Pd incorporated on the Co sublattice (site 2 of 2) in Al<sub>4</sub>Co<sub>3</sub>Fe (space group P4/mmm, tetragonal) (1 of 12 replaced) was studied in DFT (PBEsol) (remark: doubtful), where its net spin moment of the cell equals 0.708 μB.
A neutral Ni-on-Al antisite in a sheet of Ni5AlSe2 (32-atom cell) was studied in DFT (PBEsol) (remark: doubtful), where its net spin moment of the cell equals 3.147 μB.
Within vdW-DF-C09, Re incorporated on the Mg sublattice in antifluorite Mg<sub>2</sub>Ge (space group Fm-3m, cubic) (1 of 16 replaced) (remark: doubtful: the moment doesn't fit the electron count, so bands are partly filled on this k-mesh) is found to have a net spin moment of the cell of 1.37 μB and a largest spin moment on one atom of 0.915 μB.
Within DFT (r2SCAN), Ag incorporated on the Cd sublattice in SnCdO<sub>3</sub> (space group R32, rhombohedral) (1 of 6 replaced) is found to have a net spin moment of the cell of 1.005 μB and a largest spin moment on one atom of 0.400 μB.
As incorporated on the S sublattice (site 2 of 3) in Sn<sub>3</sub>Ba<sub>2</sub>S<sub>8</sub> (space group C2/m, monoclinic) (1 of 16 replaced) was studied in DFT (PBEsol), where its net spin moment of the cell equals 1 μB and its largest spin moment on one atom equals 0.472 μB.
Within r2SCAN+D3(BJ)-ATM, a neutral missing Li atom in Ti<sub>2</sub>ScLiO<sub>6</sub> (space group Pmc2<sub>1</sub>, orthorhombic) (supercell size: 40 atoms) is found to have a net spin moment of the cell of 1 μB and a largest spin moment on one atom of 0.426 μB.
Within HISS, S substituting for O in CaMn3V4O12 (space group Im-3) (1 in 24) is found to have a net spin moment of the cell of 38 μB and a largest spin moment on one atom of 3.866 μB.
Within DFT (r2SCAN), Cl substituting for Br (next to 1 Fe) in Cs3FeBr5 (space group I4/mcm) (1 in 20) is found to have a net spin moment of the cell of 16 μB and a largest spin moment on one atom of 3.509 μB.